Computed values

According to r2SCAN+rVV10, a surface In atom (bonded to 4 O, and to O of the adsorbate; 1.1 Å below the adsorbate-free surface's top heavy atom) beside reacted HCOOH (split into CHO2 (on In and Zn) and H (on O)) on pristine am-InGaZnO4 surface (surface coverage 0.86 nm⁻²) (remark: one small patch, and a learned potential made the glass; other products may be lower) has a minimum In–O bond length of 1.98 Å, an In-O bond length (max) of 2.45 Å and a distance from surface In to the bonded O atom of the adsorbate of 2.20 Å.